Formula & Case & Method & Remark & Continuum solvation contribution to the Gibbs energy of activation at 25 °C [kJ mol⁻¹] & ΔZPE‡ at 25 °C [kJ mol⁻¹] & Thermal enthalpy part of the Gibbs energy barrier at 25 °C [kJ mol⁻¹] & -TΔS term in the Gibbs free energy barrier at 25 °C [kJ mol⁻¹] \\
\hline
wet chemical oxidation of the Si-Sn bond in SiGeSn (cluster model SiF$_{3}$-SnH$_{3}$) by HO$_{2}$⁻ in water & 3 further explicit waters, etchant at 1 mol/L, multistep oxidation & ωB97M-V/SMD//B3LYP-D4 & this method missed its lab check & -32.4 & -6.3 & 1.2 & 0.5 \\